Simulation summary

r²SCAN gives GdPdBi(110) surface (F-43m) (11.8 Å slab) a surface energy per unit area of 1.10 J/m². PET-OMat-S (machine-learned potential) gives NaVF4(001) surface (P21/c) (3.7 Å slab) a surface energy per unit area of 0.38 J/m². GGA-PBEsol predicts that the (100) surface of Ba2HfS2Se2 (I4/mmm) (7.4 Å film) has a surface energy per unit area of 0.60 J/m². r²SCAN gives the (10-10) facet of Ni2Si (dinickel silicide) (P-62m) (11.1 Å slab) a surface energy per unit area of 2.29 J/m². AM05 gives the (010) surface of PdZn5 (Cmmm) (11.5 Å film) (remark: doubtful: it includes the strain energy of another functional's geometry) a surface energy per unit area of 1.83 J/m². r²SCAN gives Zr2Ti2BiSb(100) surface (I4mm) (6.0 Å slab) a surface energy per unit area of 1.62 J/m². HISS gives ScAuIn(10-10) surface (P63/mmc) (12.4 Å slab) (remark: doubtful: it includes the strain energy of another functional's geometry) a surface energy per unit area of 1.36 J/m². DFT-LDA gives the (110) surface of Zr4Al (I4/m) (14.9 Å film) (remark: doubtful: it includes the strain energy of another functional's geometry) a surface energy per unit area of 2.31 J/m². GGA-PBEsol gives SrZnBiSb(100) surface (I4/mmm) (9.0 Å slab) a surface energy per unit area of 0.53 J/m². r²SCAN predicts that Mg4ZnGa(110) surface (P4/mmm) (4.6 Å slab) has a surface energy per unit area of 0.76 J/m². PET-MAD-S 1.6+D3(BJ) (machine-learned potential) predicts that the (10-10) facet of ZnSnF6 (zinc hexafluorostannate) (R-3) (7.6 Å slab) has a surface energy per unit area of 0.94 J/m². SevenNet-l3i5 (machine-learned potential) predicts that BaNi3(11-20) surface (R-3m) (4.1 Å slab) has a surface energy per unit area of 0.97 J/m². r²SCAN predicts that Li3Ba2NbN4(001) surface (C2/c) (4.8 Å slab) has a surface energy per unit area of 0.82 J/m². HISS+SOC gives Ta2SnO6(110) surface (C2/m) (14.1 Å slab) (remark: doubtful: it includes the strain energy of another functional's geometry) a surface energy per unit area of 0.47 J/m². HSE predicts that the (001) surface of Ca4In2O (I41/amd) (6.8 Å film) (remark: doubtful: it includes the strain energy of another functional's geometry) has a surface energy per unit area of 0.73 J/m². PET-OMat-S (machine-learned potential) predicts that the (110) surface of NpTe (Pm-3m) (15.7 Å film) has a surface energy per unit area of 0.54 J/m². r²SCAN predicts that Lu2Pt(001) surface (Pnma) (12.7 Å slab) has a surface energy per unit area of 1.20 J/m². GGA-PBEsol predicts that the (010) surface of Ge2SeTe (Cm) (4.0 Å film) has a surface energy per unit area of 0.29 J/m². MS-B86bl gives ordered Cd0.6Zn0.4Se0.4Te0.6(100) surface (Imm2) (8.7 Å slab) (remark: doubtful: it includes the strain energy of another functional's geometry) a surface energy per unit area of 0.14 J/m². DFT-LDA predicts that MoNi3(10-10) surface (P63/mmc) (13.0 Å slab) (remark: doubtful: it includes the strain energy of another functional's geometry) has a surface energy per unit area of 2.82 J/m². GGA-PBEsol predicts that Pd5Zn2Si(100) surface (Pbam) (5.4 Å slab) has a surface energy per unit area of 1.65 J/m². optB86b-vdW gives ScMnGe(001) surface (P4/nmm) (6.7 Å slab) (remark: doubtful: it includes the strain energy of another functional's geometry) a surface energy per unit area of 1.14 J/m². vdW-DF3-opt2 gives Y4CS3(100) surface (I4/mmm) (13.4 Å slab) (remark: doubtful: it includes the strain energy of another functional's geometry) a surface energy per unit area of 0.87 J/m². PET-MAD-S 1.6 (machine-learned potential) predicts that the (001) surface of Sc2Ti2CBi2 (I4/mmm) (7.4 Å film) has a surface energy per unit area of 0.50 J/m². r²SCAN gives Ba2SrMg(110) surface (P4mm) (6.0 Å slab) a surface energy per unit area of 0.35 J/m². GGA-PBEsol gives W4C3(11-20) surface (R-3m) (4.5 Å slab) a surface energy per unit area of 2.86 J/m². HSE predicts that Fe4Pt2Pd2Ni(100) surface (C2/m) (21.5 Å slab) (remark: doubtful: it includes the strain energy of another functional's geometry) has a surface energy per unit area of 1.87 J/m². GGA-PBEsol gives the (100) surface of Zr3TiN4 (I4/mmm) (6.7 Å film) a surface energy per unit area of 1.53 J/m². r²SCAN+rVV10 gives HfTaSi(001) surface (I4/mmm) (21.7 Å slab) (remark: doubtful: it includes the strain energy of another functional's geometry) a surface energy per unit area of 2.30 J/m². r²SCAN gives the (110) surface of La2Ni (C2/m) (14.0 Å film) a surface energy per unit area of 0.82 J/m². HSE gives BaYNO(100) surface (Pca21) (10.7 Å slab) a surface energy per unit area of 0.83 J/m². GGA-PBEsol gives CsLaTe2(11-20) surface (R3m) (4.7 Å slab) a surface energy per unit area of 0.34 J/m².